Q: What does SevenNet-l3i5 (machine-learned potential) give for KLaHf2Se6 (P4/mmm)?
A: The bulk modulus K is 64 GPa.

Task: estimate the r²SCAN result for Ba3LaBi2 (Immm).
Answer: calculated band-gap energy 0.00 eV